Calculated properties

Cl1 F6 K3 (P2₁/c, no. 14) was studied in HSE06, where its computed band gap equals 4.8 eV.